First-principles data

compound & symmetry & system & lab value & theory & remark & E_f [eV atom⁻¹] \\
\hline
Cd5HgS3Te3 & P3m1 & - & - & MS2 & - & -0.4 \\
Ga3P2As & Cc & - & - & DFT (r2SCAN) & doubtful: it includes the strain energy of another functional's geometry & -0.5 \\
Ni4GeSi3 & R3 & - & - & r²SCAN+rVV10 & doubtful: it includes the strain energy of another functional's geometry & -0.3 \\
Hf2VN3 & P-3m1 & - & - & DFT (r2SCAN) & - & -1.7 \\
ordered NaTa₀.₅Nb₀.₅O₃ & R3 & - & - & MACE-MPA-0 (machine-learned potential) & - & -2.7 \\
Ba3P & P63/mcm & - & - & DFT (PBEsol) & doubtful & -0.6 \\
SnRb₄S₄ & P4̄3m & - & - & DFT (PBE) & - & -0.9 \\
ordered Ge₀.₅Si₀.₅O₂ & C2/c & - & - & MACE-MPA-0+D3(BJ) (machine-learned potential) & - & -2.4 \\
PbSn₂Y & P4/mmm & - & - & DFT-LDA & - & -0.4 \\
MoReO₆ & P42₁2 & - & - & rSCAN & doubtful: it includes the strain energy of another functional's geometry & -1.9 \\
K2LiOs2O6 & R-3 & - & - & DFT (r2SCAN) & doubtful: it includes the strain energy of another functional's geometry & -1.4 \\
Ni₄Pt₃Ge₃Si & P3m1 & - & - & r²SCAN+rVV10 & doubtful: it includes the strain energy of another functional's geometry & -0.3 \\
cobalt monosilicide (CoSi) & F4̄3m & - & CoSi (P213): formation enthalpy -100 kJ/mol, or -0.52 eV/atom (298 K) & MACE-MPA-0 (machine-learned potential) & - & 0.4 \\
ordered In₀.₅Ga₀.₅Sb & P3m1 & - & - & PBE+D3(BJ) & - & -0.1 \\
ordered Ta₀.₇₅Nb₀.₂₅C & Pm3̄m & - & - & DFT (PBEsol) & - & -0.7 \\
AlGaO₃ & R3 & - & - & DFT (PBEsol) & - & -2.5 \\
MnPtNi6 & P4/mmm & - & - & DFT (PBE) & - & -0.1 \\
SnInMg₆ & P4/mmm & - & - & r²SCAN+rVV10 & doubtful: it includes the strain energy of another functional's geometry & -0.1 \\
titanium orthosilicate (TiSiO₄) & I4̄ & - & - & rSCAN & doubtful: it includes the strain energy of another functional's geometry & -3.1 \\
CrAuAgO₄ & Pnma & - & - & PBE+U & - & -1.0 \\
Pb2GeSi & C2/m & - & - & PET-OMAD-S (machine-learned potential) & - & 0.3 \\
ordered Mg₂AsBr₀.₅Cl₀.₅ & P2/m & - & - & DFT (PBE) & doubtful: the cell's symmetry or starting geometry may have kept it from a lower structure & -0.9 \\
6H-SiC & P63mc & started as P63mc (form 2) & formation enthalpy -65.2 kJ/mol (6H, 298 K) & PET-MAD-S 1.6 (machine-learned potential) & - & -0.3 \\
PbSiC2 & P3m1 & - & - & DFT (PBE) & doubtful: it includes the strain energy of another functional's geometry & 0.8 \\